hybrid DFT (HSE06) gives N on Si's site next to a vacancy of Si in diamond cubic Si [Fd-3m] (net spin 0 μB at charge +1 and 1 μB at charge 0) (remark: other motions may carry the capture; such barriers missed their lab check, and real ones can be far lower) a Marcus activation energy for electron capture by the defect in charge state +1 of 0.99 eV.

B2GP-PLYP-D3(BJ)//ωB97X-D3(BJ) gives gaseous Se(OH)⁺ (triplet, cation of: hydroxoselenium) (remark: the singlet is spin-contaminated, so the true gap is probably about twice this) a ΔE_elec(singlet − triplet) of 0.33 eV.

RPBE//r²SCAN+rVV10 predicts that the reaction HCl(g) → HCl(surface, split or whole) on initially clean AlN(101̄0) with 1.1 adsorbed HCl molecules per nm² (cell area 0.93 nm²) (remark: not checked against measurements) has a ΔE_r averaged over coverage from 0 to this value of -2.87 eV.

PBEsol ΔSCF on r²SCAN+rVV10 geometries predicts that a C atom (in C2H5Cl2HfO2; bonded to 2 H, O and C; one of 2 alike) of the adsorbed product of the step O-HfCl3* + glycol → O-HfCl2(OCH2CH2OH)* + HCl (earlier: HfCl4 binds at O-H and loses Cl as HCl) on α-cristobalite SiO₂(101) surface with 4.9 single silanol groups per nm² (surface coverage 0.61 nm⁻²) (remark: not checked against measurements; the product may have lower forms) has a core-level C 1s binding-energy shift (relative to C bonded to 2 H, O and C in gaseous glycol) of 0.19 eV.